Simulation summary

Q: What does scalar-relativistic r2SCAN give for an isolated system of one neutral phosphorus atom and one neutral mercury atom (lowest electronic state found, positive if the Hg end is positive)?
A: The dipole moment with the atoms 1.2 Å apart is 0.88 D, the dipole moment with the atoms 1.3 Å apart is 1.17 D, the dipole moment with the atoms 1.4 Å apart is 1.44 D, the dipole moment with the atoms 1.5 Å apart is 1.71 D, the dipole moment with the atoms 1.6 Å apart is 1.97 D and the dipole moment with the atoms 1.8 Å apart is 2.42 D.

Task: estimate the r2SCAN on r2SCAN+rVV10 geometries result for reacted Hf(NMe2)4 (turned into C8H25HfN4 (with H from the slab, on O)) on β-Si3N4(0001) (6.0 OH/nm², 6.0 NH/nm²) (coverage 0.67 per nm²) (remark: the surface is metastable, as it has a lower form; other products may be lower).
Answer: vacuum-level shift upon adsorption (vs. the adsorbate-free surface) -0.64 eV

Task: estimate the HSE06 (partly with r2SCAN force constants) + T-matrix and Boltzmann transport result for Cr on B's site in BN [F-43m] (charge +1, 2 unpaired electrons, no free-carrier scattering, 1e20 defects/cm³) (remark: the same calculation in r2SCAN missed its lab check on dopants that give free carriers; the defect's scattering is probably a little low; leaves out scattering by the defect's spin or reorientation; from a small supercell, whose images affect the defect strongly).
Answer: reduction in lattice thermal conductivity at 300 K 58 % and added lattice thermal resistivity Δ(1/κL) at 300 K 1.5 m K/kW

Q: What does PBE0-D3(BJ) on r2SCAN+rVV10 geometries give for one Kr atom in a-ZrO2 (at one cell's bottleneck, in a ring of 5 Zr and 5 O atoms, centred 1.78 Å from the nearest atom of the undisturbed glass, closest contact Kr to O 2.50 Å) (remark: not checked against measurements; a learned potential made the glass; bonds of the glass change; a lower path may be missing)?
A: The activation energy for permeation, from the gas phase to the top of the easiest path through the glass is 6.33 eV and the Ea for diffusion (highest transition state on the easiest route through the glass vs. the most stable site) is 4.57 eV.

Q: What does PBE0-D3(BJ)/SMD//B3LYP-D4 give for Si–O bond cleavage in Si(OH)3-OSi(OH)3 (a cluster model of SiO2) by OH⁻ in aqueous solution (1 further explicit water, etchant at 1 mol/L, associative path) (remark: this method missed its lab check; with so few waters the separated reactants lie too high, so the etchant seems too reactive)?
A: The free energy of activation ΔG_act (25 °C, max. rise from reactants or any prior minimum) is 58.5 kJ mol⁻¹ and the log10 of the Eyring rate constant per bond (s⁻¹) at 25 °C and 1 M etchant is 2.5.

Q: What does r2SCAN-D4//ωB97X-D3(BJ) give for the CoO⁺ + Br + 2e⁻ channel in electron ionization of gaseous CoOBr (remark: not checked against measurements)?
A: The thermochemical onset at 0 K is 12.35 eV.

Task: estimate the ωB97M-V/SMD//B3LYP-D4 result for the first intermediate in the aqueous cleavage of the Zr-O bond of Zr(OH)3-OZr(OH)3 (a cluster model of ZrO2) by HF2⁻ with NH4⁺ (3 further explicit waters, etchant at 1 mol/L, its parts already together, a path on which the metal first binds the new group; at this point: with the bond whole and a new group other than water on the metal).
Answer: Wiberg bond index (WBI) for the Zr-O bond to the departing group 0.87, intrinsic atomic orbital partial charge on the central zirconium atom 1.74 e, IAO charge on the leaving O -0.83 e and WBI(Zr–F, new bond) 0.56

Task: estimate the r²SCAN result for an O atom (bonded to 1 In and 2 Ga; 3.64 Å from the defect) at interstitial H (charge -1; as H on metal; nearest metals In at 1.9 Å, Zn at 1.9 Å, In at 2.3 Å, Ga at 3.1 Å and In at 3.3 Å) in amorphous InGaZnO4 of low density (4.75 g/cm³) (remark: such values missed their lab check; a learned potential made the glass; usually not the lowest form at this charge; includes a lasting rearrangement of the glass).
Answer: ¹⁷O quadrupolar coupling constant C_Q 4.26 MHz and EFG tensor asymmetry 0.22